Computed values

r2SCAN meta-GGA predicts that intermetallic PtZn4Co4 (space group Cm) (remark: doubtful: it includes the strain energy of another functional's geometry) has a PtZn8–PtCo8 mixing energy (I4/mmm endmembers as reference) of 55.66 meV per atom.